First-principles data

Within DD-PBE0 on HSE06 geometries, a Ti substitutional on La (Ti<sub>La</sub>) in A-La<sub>2</sub>O<sub>3</sub> (charge 0, spin 1/2, about Cs symmetry, nucleus: La with 7 O at 2.34 to 2.73 Å, 3.42 Å from the atom with the most spin, mean of 2 alike) is found to have a net spin on the atom (in its Voronoi cell) of 0.001 electrons.
Within LC-ωPBE-D3(BJ)/SMD//B3LYP-D4, Zr–O bond cleavage in Zr(OH)<sub>3</sub>-OZr(OH)<sub>3</sub> (ZrO<sub>2</sub> cluster model) by acetic acid in aqueous solution (3 extra explicit H2O, [etchant] = 1 M, incoming ligand coordinates to the metal first) (remark: this method missed its lab check; includes the metal's uptake of water; the metal may hold too few waters; forms with a further bridge, which can be much lower, were left out) is found to have a Gibbs energy of the reactant complex relative to the separated reactants (25 °C) of -63.4 kJ/mol, a Gibbs energy of the first transition state relative to the separated reactants (Zr-O forms and H transfer, 25 °C) of -57.3 kJ/mol, a Gibbs energy of the first intermediate relative to the separated reactants (with the bond whole and a new group other than water on the metal, 25 °C) of -114.7 kJ/mol, a Gibbs energy of the second intermediate relative to the separated reactants (with the bond whole and a new group other than water on the metal, 25 °C) of -77.6 kJ/mol, a Gibbs energy of the third transition state relative to the separated reactants (Zr-O breaks, 25 °C) of -66.2 kJ/mol and a Gibbs energy of the product complex relative to the separated reactants (25 °C) of -74.4 kJ/mol.
substitutional F at the O site in amorphous InGaZnO<sub>4</sub> (per-site values, averaged) was studied in HSE06 hybrid DFT (remark: a learned potential made the glass; not checked against measurements; a lower hop is often missed; one hop doesn't show how mobile it is; the sites that gave a value needn't be typical), where its lowest single-hop barrier (charge +1, F moves to another place) equals 1.82 eV.
An O atom (bonded to 3 In and 1 Zn; 3.59 Å from the defect) at an O vacancy (charge +2; the missing O was bonded to 4 In; nearest metals In at 2.4 Å, In at 2.4 Å, In at 2.7 Å, In at 2.9 Å and Zn at 3.6 Å) in amorphous ternary oxide containing indium and zinc in a mole ratio of 2 to 1 was studied in HSE06 on r²SCAN geometries (remark: such values missed their lab check; a learned potential made the glass), where its quadrupole coupling C_Q of ¹⁷O equals 1.78 MHz.
The etch step (*Ge)(*GeH)2GeH + N2O(g) → (*GeH)2GeH-O-*Ge + N2(g) (N2O inserting O into the Ge-Ge back bond) on (110)-oriented germanium in which every top surface atom carries one H atom (lateral cell size: 1.36 nm²) was studied in HSE06-D3(BJ)//r²SCAN+rVV10 with a ωB97M-V cluster correction (remark: not checked against measurements), where its adsorption energy before reaction (negative if bound) equals -0.13 eV, its reaction energy (from the separated reactants to the separated products) equals -2.98 eV, its reaction energy (from the separated reactants to the adsorbed products, before desorption) equals -3.07 eV and its desorption energy of the gaseous product equals 0.09 eV.
a polar o-phase (Pca21) Hf<sub>0.5</sub>Zr<sub>0.5</sub>O<sub>2</sub> (111) layer between two grounded Rh (111) contacts (6 cation planes thick, ordered alloy, fcc Rh strained to fit the film, abrupt single-domain model, polarization counted from cubic fluorite, with 1/2 H added for each outermost cation at its top interface, at the bottom electrode) was studied in TASK on r²SCAN+rVV10 geometries (remark: the same calculation in r2SCAN+rVV10 missed its lab check; includes any change in the interface's bonding), where its change in the electron barrier on polarization switching (pointing away from the electrode minus toward it) equals -0.13 eV.
Within r²SCAN+rVV10, the ligand transfer F* + BCl3 → Cl* + BFCl2, which hands Cl to a top Mg atom (originally bonded to 5 F; already with 1 Cl in place of as many F) on MgF<sub>2</sub> (110) (in-plane supercell area: 1.58 nm2) is found to have a Bader charge of the reacting F atom at the transition state of -0.89 e, a Bader charge of the reacting B atom at the transition state of 2.22 e and a Bader charge of the reacting Cl atom at the transition state of -0.77 e.
Within HSE06 on r²SCAN geometries, BN in the cubic F-43m structure with 3.12% of the N atoms replaced by S (2.7×10²¹ cm⁻³) (non-SOC calculation, ordered array of neutral impurities, host at its undoped r2SCAN lattice constants) (remark: not checked against measurements) is found to have a Fermi level above the conduction band edge (undoped host with as many electrons in rigid bands) of 0.762 eV and a density of states at the Fermi level (undoped host with as many electrons in rigid bands) of 5.7e+21 per eV per cm³.
zinc blende AlN with Be on 8.33% of the cation sites and Zr on 8.33% of the cation sites (stress-free, one quasi-random Al40Be4Zr4N48 cell) was studied in r²SCAN+rVV10 (remark: not checked against measurements), where its lattice constant a equals 4.391 Å.
Si-Ge bond breaking by H2O in the water-solvated SiF<sub>3</sub>-Ge(SiH<sub>3</sub>)<sub>3</sub> cluster model of SiGe (neat H₂O, associative path, 3 added explicit H₂O) was studied in LC-ωPBE-D3(BJ)/SMD//B3LYP-D4 (remark: this method missed its lab check), where its Gibbs energy of the reactant complex relative to the separated reactants (25 °C) equals 22.0 kJ/mol, its Gibbs energy of the first transition state relative to the separated reactants (Si-O forms and H transfer, 25 °C) equals 55.5 kJ/mol, its Gibbs energy of the first intermediate relative to the separated reactants (adduct, 25 °C) equals 4.6 kJ/mol, its Gibbs energy of the second transition state relative to the separated reactants (Si-Ge breaks, 25 °C) equals 71.3 kJ/mol, its Gibbs energy of the second intermediate relative to the separated reactants (with the bond broken and a new group on the center, 25 °C) equals 57.0 kJ/mol and its Gibbs energy of the product complex relative to the separated reactants (25 °C) equals -59.9 kJ/mol.
Within HSE06 hybrid DFT, a Sc substitutional on Hf next to a S substitutional on O (Sc<sub>Hf</sub>–S<sub>O</sub>) in monoclinic HfO<sub>2</sub> [P2<sub>1</sub>/c] (charge 0, spin 1/2, on the O site with 3 Hf at a mean 2.08 Å, about C1 symmetry, nucleus: Hf with 6 O at 2.04 to 2.21 Å and 1 S at 2.85 Å, 2.85 Å from the atom with the most spin) (remark: this charge is never the stable one; the isotropic part lacks core polarization) is found to have an isotropic ¹⁷⁷Hf hyperfine coupling a of 7.58 MHz and an axial ¹⁷⁷Hf hyperfine coupling b (A∥ = a + 2b) of 2.88 MHz.
Within HSE06 on r²SCAN geometries, O-doped 3C-SiC (F-43m) with 3.12% of the C sites substituted (1.5×10²¹ cm⁻³) (neutral impurities periodically arranged on sites of 3m symmetry, undoped crystal's r2SCAN cell dimensions, no spin-orbit interaction) (remark: not checked against measurements; another form is close in energy, and other methods may prefer it) is found to have a number of free electrons per dopant of 2.
diffusion of the pair of substitutional Sn and a vacancy on Al sites along the Σ5 (310)[001] symmetric tilt grain boundary in CsCl-type IrAl was studied in r2SCAN meta-GGA (remark: not checked against measurements), where its segregation energy from the same defect in bulk IrAl (negative if bound) equals -1.65 eV.
The reaction Zr(OiPr)* + F* + iPrOH(g) → Zr(OiPr)2* + HF(g) at a top Zr atom (originally bonded to 6 F; already out on the surface, 6.4 Å from its lattice site) on ZrO<sub>2</sub>(-111) (monoclinic, fluorinated surface, 18.0 F/nm²) (1.33 nm² cell of a rebuilt version of the surface) was studied in ωB97M-V//r²SCAN+rVV10 (remark: not checked against measurements; includes a rearrangement of the surface; the last uptake includes an O atom's return to its site; the surface has many rebuilt forms, and lower ones may exist; the surface is metastable, as it has a lower form), where its reaction energy of the ligand's uptake equals -0.17 eV.
The etch step *Mg + *OH + HI(g) → *Mg-I + H2O(g) (HI turning OH into H2O) on hydroxylated MgO(111), with 13.1 bridging OH per nm² (0.91 nm² cell) was studied in HSE06-D3(BJ)//r²SCAN+rVV10 (remark: not checked against measurements), where its reaction energy (from the separated reactants to the separated products) equals -0.76 eV.
H_i near Al<sub>2</sub>O<sub>3</sub>/In-terminated InP(001) (0.7 Å into the amorphous Al2O3 from interface 2, the lower cation-terminated (001) face of InP against Al2O3, bonded to 1 O at charge +1, bonded to 1 In at charge -1) was studied in r2SCAN meta-GGA (remark: one site in one model; one charge is only metastable; includes a wider rearrangement of the stack; the H stays a proton, with its electrons on the stack's own atoms; its depth differs with its charge; the same calculation in HSE06 missed its lab check), where its transition level above valence band of InP (+1/0) equals 2.16 eV.